Simulation summary

Si2 W1 in I4/mmm, Hf diffusion by exchange with a vacancy, W sublattice, paired with V_W, rich limits at the elemental references or the onset of spontaneous vacancy formation, other compounds not considered
functional: optB86b-vdW on r2SCAN geometries
remark: the same calculation in r2SCAN missed its lab check; may not be converged with the cell's size; an upper bound; diffusion in real samples may be far faster
Q with thermal equilibrium vacancies (W-rich limit): 9.34 eV
Q with thermal equilibrium vacancies (Si-rich limit): 8.42 eV

N1 V1 in P-6m2, Nb diffusion by exchange with a vacancy, substitutional on the V site, paired with a V vacancy, chemical potentials limited by the elemental phases or spontaneous vacancy formation, competing compounds neglected
functional: RPBE on r2SCAN geometries
remark: the same calculation in r2SCAN missed its lab check; diffusion in real samples may be far faster
Q with thermal equilibrium vacancies (V-rich limit): 6.31 eV
Q with thermal equilibrium vacancies (N-rich limit): 4.36 eV

B2 Ti1 in P6/mmm, Rh diffusion by exchange with a vacancy, Ti sublattice, paired with V_Ti, rich limits at the elemental references or the onset of spontaneous vacancy formation, other compounds not considered
functional: optB86b-vdW on r2SCAN geometries
remark: the same calculation in r2SCAN missed its lab check; may not be converged with the cell's size; diffusion in real samples may be far faster
Q with thermal equilibrium vacancies (Ti-rich limit): 10.04 eV
Q with thermal equilibrium vacancies (B-rich limit): 6.75 eV

Ir1 Si1 in Pnma, Co diffusion by exchange with a vacancy, Ir-substitutional, in a pair with V_Ir, axes chosen so that c > a > b, rich limits at Δμi = 0 or zero vacancy formation energy, whichever is reached first, without other compounds
functional: DFT-r2SCAN
remark: this method missed its lab check; diffusion in real samples may be far faster
Q with thermal equilibrium vacancies (Ir-rich limit): 4.71 eV
Q with thermal equilibrium vacancies (Si-rich limit): 3.25 eV

Ru1 Ti1 in Pm-3m, Zn diffusion by exchange with a vacancy, Ru sublattice, paired with V_Ru, rich limits at the elemental references or the onset of spontaneous vacancy formation, other compounds not considered
functional: optB86b-vdW on r2SCAN geometries
remark: the same calculation in r2SCAN missed its lab check; an upper bound; diffusion in real samples may be far faster
Q with thermal equilibrium vacancies (Ru-rich limit): 6.60 eV
Q with thermal equilibrium vacancies (Ti-rich limit): 5.07 eV

Os in P63/mmc, Li migration by the vacancy mechanism, on Os's site, paired with a vacancy of Os
functional: RPBE on r2SCAN geometries
remark: the same calculation in r2SCAN missed its lab check on differences between solutes
Ea for diffusion, equilibrium cv: 5.50 eV
activation energy of diffusion at a fixed vacancy concentration: 2.43 eV

NbN in P-6m2, Ta migration by the vacancy mechanism, on Nb's site, paired with a vacancy of Nb, rich limits set by the pure elements or spontaneous vacancies, ignoring other compounds
functional: RPBE on r2SCAN geometries
remark: the same calculation in r2SCAN missed its lab check; diffusion in real samples may be far faster
Q with thermal equilibrium vacancies (Nb-rich limit): 6.07 eV
Q with thermal equilibrium vacancies (N-rich limit): 4.16 eV

Al1 C1 Ta2 in P63/mmc, Si diffusion by exchange with a vacancy, substituting for Al, as a complex with a vacant Al site
functional: DFT-r2SCAN
remark: this method missed its lab check; diffusion in real samples may be far faster
activation energy of diffusion with equilibrium vacancies, referenced to bulk Al: 3.44 eV

Co1 Si2 in Fm-3m, Os diffusion by exchange with a vacancy, Co sublattice, paired with V_Co, rich limits at the elemental references or the onset of spontaneous vacancy formation, other compounds not considered
functional: RPBE on r2SCAN geometries
remark: the same calculation in r2SCAN missed its lab check; an upper bound; diffusion in real samples may be far faster
Q with thermal equilibrium vacancies (Co-rich limit): 3.92 eV
Q with thermal equilibrium vacancies (Si-rich limit): 2.69 eV

Ti in P63/mmc, Cd diffusion by exchange with a vacancy, substituting for Ti, as a complex with a vacant Ti site
functional: optB86b-vdW on r2SCAN geometries
remark: the same calculation in r2SCAN missed its lab check on differences between solutes; a structure wasn't relaxed in its final electronic state
Ea for diffusion, equilibrium cv: 2.62 eV
activation energy of diffusion at a fixed vacancy concentration: 0.44 eV

NbSi2 in P6222, Y migration by the vacancy mechanism, on Nb's site, paired with a vacancy of Nb, rich limits set by the pure elements or spontaneous vacancies, ignoring other compounds
functional: PBEsol on r2SCAN geometries
remark: the same calculation in r2SCAN missed its lab check; an upper bound; diffusion in real samples may be far faster
Q with thermal equilibrium vacancies (Nb-rich limit): 8.40 eV
Q with thermal equilibrium vacancies (Si-rich limit): 6.43 eV

Mo1 N1 in Pnma, La diffusion by exchange with a vacancy, replacing molybdenum, paired with a molybdenum vacancy, axes b < c < a, rich limits from the pure elements or spontaneous vacancy formation, competing compounds not considered
functional: PBEsol on r2SCAN geometries
remark: the same calculation in r2SCAN missed its lab check; the perfect host can distort, which makes this less sure; a structure wasn't relaxed in its final electronic state; diffusion in real samples may be far faster
Q with thermal equilibrium vacancies (Mo-rich limit): 3.29 eV
Q with thermal equilibrium vacancies (N-rich limit): 2.22 eV

Ir in Fm-3m, Cd diffusion by exchange with a vacancy, substituting for Ir, as a complex with a vacant Ir site
functional: DFT-r2SCAN
remark: this method missed its lab check on differences between solutes
Ea for diffusion, equilibrium cv: 3.96 eV
activation energy of diffusion at a fixed vacancy concentration: 2.30 eV

Al1 Mo3 in Pm-3n, Mn diffusion by exchange with a vacancy, Mo sublattice, paired with V_Mo, rich limits at the elemental references or the onset of spontaneous vacancy formation, other compounds not considered
functional: PBEsol on r2SCAN geometries
remark: the same calculation in r2SCAN missed its lab check; an upper bound; diffusion in real samples may be far faster
Q with thermal equilibrium vacancies (Mo-rich limit): 6.33 eV
Q with thermal equilibrium vacancies (Al-rich limit): 6.01 eV

Al2 Au1 in Fm-3m, Ag diffusion by exchange with a vacancy, Al sublattice, paired with V_Al, rich limits at the elemental references or the onset of spontaneous vacancy formation, other compounds not considered
functional: RPBE on r2SCAN geometries
remark: the same calculation in r2SCAN missed its lab check; diffusion in real samples may be far faster
Q with thermal equilibrium vacancies (Au-rich limit): 1.64 eV
Q with thermal equilibrium vacancies (Al-rich limit): 2.27 eV

N1 Ta1 in P-62m, W diffusion by exchange with a vacancy, Ta sublattice, paired with V_Ta, rich limits at the elemental references or the onset of spontaneous vacancy formation, other compounds not considered
functional: DFT-r2SCAN
remark: this method missed its lab check; may not be converged with the cell's size; a lower path may be missing; diffusion in real samples may be far faster
Q with thermal equilibrium vacancies (Ta-rich limit): 6.73 eV
Q with thermal equilibrium vacancies (N-rich limit): 4.03 eV

TiAl3 in I4/mmm, V migration by the vacancy mechanism, starting from V on Al's site and a vacancy of Al, whose lowest pair has V moved to Ti's site, rich limits set by the pure elements or spontaneous vacancies, ignoring other compounds
functional: optB86b-vdW on r2SCAN geometries
remark: the same calculation in r2SCAN missed its lab check; a lower, disordered structure isn't counted; an upper bound; diffusion in real samples may be far faster
Q with thermal equilibrium vacancies (Ti-rich limit): 2.82 eV
Q with thermal equilibrium vacancies (Al-rich limit): 3.36 eV

Si2 Zr1 in Cmcm, Ga diffusion by exchange with a vacancy, on Si's site, paired with a Si vacancy, axes c < a < b, rich limits from the pure elements or spontaneous vacancy formation, competing phases ignored
functional: DFT-r2SCAN
remark: this method missed its lab check; diffusion in real samples may be far faster
Q with thermal equilibrium vacancies (Zr-rich limit): 1.42 eV
Q with thermal equilibrium vacancies (Si-rich limit): 2.22 eV

Al3 Ru2 in I4/mmm, vanadium diffusion by exchange with a vacancy, Al sublattice, paired with V_Al, rich limits at the elemental references or the onset of spontaneous vacancy formation, other compounds not considered
functional: PBEsol on r2SCAN geometries
remark: the same calculation in r2SCAN missed its lab check; diffusion in real samples may be far faster
Q with thermal equilibrium vacancies (Ru-rich limit): 2.92 eV
Q with thermal equilibrium vacancies (Al-rich limit): 4.04 eV

W in Pm-3n, V migration by the vacancy mechanism, on W's site, paired with a vacancy of W
functional: optB86b-vdW on r2SCAN geometries
remark: the same calculation in r2SCAN missed its lab check on differences between solutes
Ea for diffusion, equilibrium cv: 6.28 eV
activation energy of diffusion at a fixed vacancy concentration: 2.67 eV

TiSi in Pnma, Rh migration by the vacancy mechanism, on Si's site, paired with a vacancy of Si, axes b < c < a, rich limits set by the pure elements or spontaneous vacancies, ignoring other compounds
functional: PBEsol on r2SCAN geometries
remark: the same calculation in r2SCAN missed its lab check; an upper bound; diffusion in real samples may be far faster
Q with thermal equilibrium vacancies (Ti-rich limit): 3.12 eV
Q with thermal equilibrium vacancies (Si-rich limit): 4.83 eV

Mo3 Si1 in Pm-3n, Re diffusion by exchange with a vacancy, Mo sublattice, paired with V_Mo, rich limits at the elemental references or the onset of spontaneous vacancy formation, other compounds not considered
functional: DFT-r2SCAN
remark: this method missed its lab check; diffusion in real samples may be far faster
Q with thermal equilibrium vacancies (Mo-rich limit): 5.17 eV
Q with thermal equilibrium vacancies (Si-rich limit): 4.73 eV

Al1 Sc1 in Pm-3m, Cd diffusion by exchange with a vacancy, Al sublattice, paired with V_Al, rich limits at the elemental references or the onset of spontaneous vacancy formation, other compounds not considered
functional: DFT-r2SCAN
remark: this method missed its lab check; the whole cell distorts, so it may depend on the cell's size; an upper bound; diffusion in real samples may be far faster
Q with thermal equilibrium vacancies (Sc-rich limit): 3.23 eV
Q with thermal equilibrium vacancies (Al-rich limit): 4.21 eV

Si2 Ta1 in P6222, Ir diffusion by exchange with a vacancy, Si sublattice, paired with V_Si, rich limits at the elemental references or the onset of spontaneous vacancy formation, other compounds not considered
functional: DFT-r2SCAN
remark: this method missed its lab check; diffusion in real samples may be far faster
Q with thermal equilibrium vacancies (Ta-rich limit): 1.92 eV
Q with thermal equilibrium vacancies (Si-rich limit): 2.61 eV

Al1 Os1 in Pm-3m, Ru diffusion by exchange with a vacancy, Al sublattice, paired with V_Al, rich limits at the elemental references or the onset of spontaneous vacancy formation, other compounds not considered
functional: RPBE on r2SCAN geometries
remark: the same calculation in r2SCAN missed its lab check; an upper bound; diffusion in real samples may be far faster
Q with thermal equilibrium vacancies (Os-rich limit): 5.48 eV
Q with thermal equilibrium vacancies (Al-rich limit): 6.20 eV

Ru1 Si1 in Pm-3m, Na diffusion by exchange with a vacancy, Ru sublattice, paired with V_Ru, rich limits at the elemental references or the onset of spontaneous vacancy formation, other compounds not considered
functional: optB86b-vdW on r2SCAN geometries
remark: the same calculation in r2SCAN missed its lab check; an upper bound; sensitive to the numerical settings; diffusion in real samples may be far faster
Q with thermal equilibrium vacancies (Ru-rich limit): 4.60 eV
Q with thermal equilibrium vacancies (Si-rich limit): 4.00 eV

C1 Zr1 in Fm-3m, Y diffusion by exchange with a vacancy, Zr sublattice, paired with V_Zr, rich limits at the elemental references or the onset of spontaneous vacancy formation, other compounds not considered
functional: RPBE on r2SCAN geometries
remark: the same calculation in r2SCAN missed its lab check; a lower path may be missing; diffusion in real samples may be far faster
Q with thermal equilibrium vacancies (Zr-rich limit): 10.69 eV
Q with thermal equilibrium vacancies (C-rich limit): 9.81 eV

N1 Ti2 in P42/mnm, La diffusion by exchange with a vacancy, Ti sublattice, paired with V_Ti, rich limits at the elemental references or the onset of spontaneous vacancy formation, other compounds not considered
functional: DFT-r2SCAN
remark: this method missed its lab check; diffusion in real samples may be far faster
Q with thermal equilibrium vacancies (Ti-rich limit): 5.53 eV
Q with thermal equilibrium vacancies (N-rich limit): 3.33 eV

Zr in P63/mmc, In diffusion by exchange with a vacancy, substituting for Zr, as a complex with a vacant Zr site
functional: optB86b-vdW on r2SCAN geometries
remark: the same calculation in r2SCAN missed its lab check on differences between solutes
Ea for diffusion, equilibrium cv: 2.88 eV
activation energy of diffusion at a fixed vacancy concentration: 0.71 eV

Al3 Ni2 in P-3m1, Hf diffusion by exchange with a vacancy, Hf_Ni + V_Ni start, lowest-energy pair with Hf on the Al site, rich limits from the elemental phases or spontaneous vacancy formation, competing phases ignored
functional: DFT-r2SCAN
remark: this method missed its lab check; may not be converged with the cell's size; an upper bound; diffusion in real samples may be far faster
Q with thermal equilibrium vacancies (Ni-rich limit): 2.81 eV
Q with thermal equilibrium vacancies (Al-rich limit): 1.21 eV

Ni1 Si2 in Fm-3m, Na diffusion by exchange with a vacancy, Si sublattice, paired with V_Si, rich limits at the elemental references or the onset of spontaneous vacancy formation, other compounds not considered
functional: PBEsol on r2SCAN geometries
remark: the same calculation in r2SCAN missed its lab check; diffusion in real samples may be far faster
Q with thermal equilibrium vacancies (Ni-rich limit): 1.35 eV
Q with thermal equilibrium vacancies (Si-rich limit): 2.02 eV

Al in Fm-3m, Y diffusion by exchange with a vacancy, substituting for Al, as a complex with a vacant Al site
functional: RPBE on r2SCAN geometries
remark: the same calculation in r2SCAN missed its lab check on differences between solutes
Ea for diffusion, equilibrium cv: 0.88 eV
activation energy of diffusion at a fixed vacancy concentration: 0.33 eV